First-principles data

surface-fluorinated rutile-type SnO2(110) with an areal F density of 9.3 nm⁻², reaction Sn(dmae)2* + 2 F* → Sn vacancy + SnF2(dmae)2(g) (dmae = 2-dimethylaminoethoxide) at a top Sn atom (originally bonded to 5 O and 1 F), surface area of 1.29 nm² per cell / RPBE//r2SCAN+rVV10 (remark: not checked against measurements; a ligand is more a radical than an anion; a state may be metastable; its electronic state is in doubt; sensitive to the slab's thickness) / energy cost of releasing the etch product from the surface into the gas phase: -0.44 eV
adsorbed Si2H6 reacting with adsorbed Cl to give adsorbed SiH3SiH2 plus adsorbed HCl on the Si-terminated (111) surface of CoSi2 precovered with 9.0 Cl per nm², in-plane cell area 1.12 nm² / RPBE//rev-vdW-DF2 (remark: the barrier may be too high, as the path starts above the reactants' lowest state; the surface itself rearranges; the layer rearranges into a higher form than its reference, and a lower one may exist; may include a further rebuilding of the surface; it binds differently on the clean surface) / TS energy shift, covered minus clean surface, gas-referenced: 3.53 eV
amorphous SiO2 with 2.1 OSiMe3 and 2.1 OH per nm², one impact of a neutral 25 eV Ar atom, incident along the normal, on a line that passes 1.65 Å from H 1.5 Å above the top and 0.92 Å from O 1.2 Å below the top, slab at 0 K, at the moment of the greatest force on the projectile / r2SCAN+rVV10 on r2SCAN geometries (remark: not checked against measurements; one trajectory, not a mean; a learned potential made the glass) / potential energy with respect to the substrate at rest and the projectile at infinite separation: 6.74 eV
elementary step Nb(CH3)3Cl2* → Nb(CH3)2Cl2* + CH3* over the Si termination of NbSi2(10-12) in the presence of preadsorbed iodine (5.2 atoms/nm²), in-plane cell area 1.53 nm² / r2SCAN+rVV10//rev-vdW-DF2 (remark: the same calculation in rev-vdW-DF2 missed its lab check on clean surfaces' barriers; the layer rearranges into a higher form than its reference, and a lower one may exist; it binds differently on the clean surface) / TS energy shift, covered minus clean surface, gas-referenced: 3.25 eV
the gas-phase insertion SiCl(CH3)3 + SiF2 → CH3Si(CH3)2SiClF2 / transition-state theory with Eckart tunneling on PBE0-D3(BJ)//ωB97X-D3(BJ) (remark: the same calculation in ωB97M-V missed its lab check on rates; may be far slower at low pressure) / log₁₀[k_∞(100 °C)/(cm³ molec⁻¹ s⁻¹)]: -22.0 / log₁₀[k_∞(200 °C)/(cm³ molec⁻¹ s⁻¹)]: -20.5 / log₁₀[k_∞(300 °C)/(cm³ molec⁻¹ s⁻¹)]: -19.5 / log₁₀[k_∞(400 °C)/(cm³ molec⁻¹ s⁻¹)]: -18.7
calcium-doped tetragonal Hf0.25Zr0.75O2 (space group P42/nmc) with Ca on 6.25% of its cation sites and compensating vacancies on 3.12% of its O sites, no applied stress, one SQS realization with cell contents Zr23Hf7Ca2O62 / DFT-r2SCAN (remark: not checked against measurements; the tetragonal cell is distorted, and is tetragonal only on average) / shortest cell edge in the pseudocubic setting: 5.122 angstrom / intermediate pseudocubic lattice constant: 5.125 angstrom / longest edge of the pseudocubic cell: 5.177 angstrom
La2Si2O7 with an amorphous structure, one H2 molecule, at one cell's bottleneck, in a ring of 3 La, 1 Si and 4 O atoms, centred 1.73 Å from the nearest atom of the undisturbed glass, closest contact H to O 1.99 Å / r2SCAN+rVV10 (remark: not checked against measurements; a learned potential made the glass; bonds of the glass change; a lower path may be missing) / activation energy for permeation, from the gas phase to the top of the easiest path through the glass: 1.06 eV / diffusion activation energy E_D (maximum along the most favourable pathway through the glass, measured from the most stable site): 1.11 eV / ΔE_ZPE for the barrier to permeation: 0.16 eV
HF attack in aqueous solution that breaks the Si–Si bond of the silicon model compound SiH3-SiH3, extra explicit waters: 4, etchant: 1 M, mechanism: associative / ωB97M-V/C-PCM//B3LYP-D4 (remark: this method missed its lab check; a structure keeps a stray imaginary mode) / Gibbs free energy barrier at 25 °C (largest rise from the reactants or any preceding minimum): 106.7 kJ/mol / common logarithm of the transition-state theory (TST) rate per bond per second in 1 molar etchant at 25 °C: -5.9
H-covered AlN(000-1) surface, neutral Y atom on Al's site, 3/4-monolayer H on the top-layer atoms, 1.00 nm² in-plane cell / HSE06-D3(BJ)//r2SCAN+rVV10 (remark: includes a rearrangement of the surface; its k-points omit Γ, so the gap may be too wide) / calculated gap of the thin slab with its surface states (with Y in the fourth atomic layer): 3.72 eV / highest occupied level of the slab (with Y in the fourth atomic layer, relative to vacuum): -4.43 eV / lowest unoccupied level of the slab (with Y in the fourth atomic layer, relative to vacuum): -0.71 eV / calculated E_g,slab (with surface states) for Y in the sixth layer: 3.81 eV / highest occupied level of the slab (with Y in the sixth atomic layer, relative to vacuum): -4.57 eV / lowest unoccupied level of the slab (with Y in the sixth atomic layer, relative to vacuum): -0.76 eV
bare m-HfO2(-111), reaction BCl3 → BCl2* + Cl* (dissociative adsorption), in-plane supercell area of 1.31 nm² / transition-state theory on r2SCAN+rVV10 (remark: this method missed its lab check on barriers) / log10(k/s⁻¹) from the adsorbed state at 100 °C: 10.5 / log10(k/s⁻¹) from the adsorbed state at 200 °C: 11.0 / log10(k/s⁻¹) from the adsorbed state at 300 °C: 11.4 / log10(k/s⁻¹) from the adsorbed state at 400 °C: 11.6
[WO2F(OH)3]³⁻ anion in water, distorted octahedron, spin multiplicity 2 / ωB97M-V/SMD//B3LYP-D4 with no outer waters / WBI(W–F): 0.34 / smallest W–O(oxo) WBI: 1.23 / greatest Wiberg BO of any W–oxo bond: 1.43 / W–OH Wiberg bond index (min): 0.41 / highest Wiberg bond index (WBI) between W and a hydroxide ligand: 0.53
gas-phase silylation WH2Cp2 + Si2Cl6 → WH(SiCl3)Cp2 + SiHCl3 / transition-state theory with Eckart tunneling on ωB97M-V//ωB97X-D3(BJ) (remark: not checked against measurements; part of the path wasn't followed, so the barrier may be higher) / log₁₀[k_∞(100 °C)/(cm³ molec⁻¹ s⁻¹)]: -27.0 / log₁₀[k_∞(200 °C)/(cm³ molec⁻¹ s⁻¹)]: -24.7 / log₁₀[k_∞(300 °C)/(cm³ molec⁻¹ s⁻¹)]: -23.2 / log₁₀[k_∞(400 °C)/(cm³ molec⁻¹ s⁻¹)]: -22.1
*CF2O → *CF2 + *O over Rh(100) / RPBE//rev-vdW-DF2 (remark: not checked against measurements) / reaction energy with each species adsorbed separately: -0.09 eV
3C-SiC (space group F-43m) with 1.56% of the Si atoms replaced by Ti (7.6×10²⁰ cm⁻³), neutral dopants in a periodic supercell, undoped r2SCAN lattice parameters, without SOC / HSE06 on r2SCAN geometries (remark: not checked against measurements) / folding-corrected conduction band slope dE/dk relative to the undoped band's, at the energy one electron per dopant would fill up to: 0.95 / Bloch character of the unfolded conduction band at the filling level for one electron per dopant atom: 94 % / titanium admixture in the conduction band at the level reached if each dopant gave one electron: 6.8 % / projected weight of the undoped conduction band on the atom to be replaced, at the level one electron per dopant would reach: 1.1 %
Y2Si2O7 with an amorphous structure, reaction Si-O + HF → Si-F + H-O of one molecule with one Si-O bond, for one 1.57 Å Si–O bond chosen for a low-energy transition state, attacked Si bonded to 4 O, leaving O bonded to 1 Si and 2 Y at 125° and 140° to that bond / r2SCAN+rVV10 (remark: this method missed its lab check on reaction energies; a learned potential made the glass; other bonds change too; the search is unsure in glasses with a metal; the attacked bond doesn't fully break) / energy of reaction from the separated gas molecule and glass, negative when energetically favored: -0.44 eV
Al2O3 (amorphous, 7.2 surface F per nm²), C atom (bonded to 3 H and C; one of 2 alike) of intact adsorbed iPrOH, θ = 0.90 nm⁻² / HSE06 ΔSCF on r2SCAN+rVV10 geometries (remark: not checked against measurements; one small patch, and a learned potential made the glass; the surface is metastable, as it has a lower form) / C 1s CLS referenced to C bonded to 3 H and C in the free iPrOH molecule, mean of 2 such atoms: 0.89 eV